First-principles data

MgSe2O7 (No. 2) by r²SCAN -> energy offset between the first and second valence bands 0.01 eV